Computed values

Task: estimate the DFT-PBEsol result for tetragonal PbAlLa6 in P4/mmm.
Answer: ΔE_f -0.31 eV/atom

Task: estimate the MACE-MPA-0+D3(BJ) (machine-learned potential) result for Cs2CdSeSO6 in R-3m (R-3m order with 100% unlike pairs).
Answer: ΔE_f -1.61 eV/atom